Computed values

1. thermal ALD of Ni2Si on Ni-terminated δ-Ni2Si(100) (axes b < a < c) from Ni(CH2CHCH2)Cp, then SiHCl3, then H2, doses: 10 Pa for 2 s then 100 Pa for 10 s then 100 Pa for 10 s, with 5 s purges: a mean-field microkinetic model on rev-vdW-DF2 (worse than guessing on published processes) (remark: this model missed its lab check; growth from the precursor alone may be false; the precursor already loosens a ligand as it lands; the model has no sink for the precursor's carbon, so any that stays limits growth; some by-products' volatility is assumed; self-limited growth; the amount may depend on the film's assumed reach) net Ni GPC at 200 °C 1.7 atoms/nm², net Si GPC at 200 °C 0.87 atoms/nm², net Ni GPC at 300 °C 2.8 atoms/nm², net Si GPC at 300 °C 1.4 atoms/nm², net Ni GPC at 400 °C 3.4 atoms/nm², net Si GPC at 400 °C 1.7 atoms/nm²
2. thermal ALD of NiSi2 on Si-terminated NiSi2(111) using Ni(CO)4, SiHCl3 and H2 in sequence, doses: 10 Pa for 2 s then 100 Pa for 10 s then 100 Pa for 10 s, with 5 s purges: a mean-field microkinetic model on RPBE//rev-vdW-DF2 (worse than guessing on published processes) (remark: this model missed its lab check; growth from the precursor alone may be false; the model has no sink for the precursor's carbon, so any that stays limits growth; saturation is unsure, as dense layers rebuild the surface; no growth of NiSi2; that may be false, as this functional puts deposition too far uphill) net Ni GPC at 100 °C 0.00 atoms/nm², net Si GPC at 100 °C 0.00 atoms/nm², net Ni GPC at 200 °C 0.00 atoms/nm², net Si GPC at 200 °C 0.00 atoms/nm², net Ni GPC at 300 °C 0.00 atoms/nm², net Si GPC at 300 °C 0.00 atoms/nm²
3. thermal ALD of NiSi on Ni/Si-terminated NiSi(111) from Ni(CH2CHCH2)Cp, then Si3H8, doses: 10 Pa for 2 s then 100 Pa for 10 s, with 5 s purges: a mean-field microkinetic model on optB88-vdW//rev-vdW-DF2 (worse than guessing on published processes) (remark: this model missed its lab check; the model has no sink for the precursor's carbon, so any that stays limits growth; no growth of NiSi, with solid C favoured; that may be false, as this functional puts deposition too far uphill; not yet steady) net Ni GPC at 100 °C 0.0096 atoms/nm², net Si GPC at 100 °C 0.00 atoms/nm², net Ni GPC at 200 °C 0.011 atoms/nm², net Si GPC at 200 °C 0.022 atoms/nm², net Ni GPC at 300 °C 0.021 atoms/nm², net Si GPC at 300 °C 0.042 atoms/nm²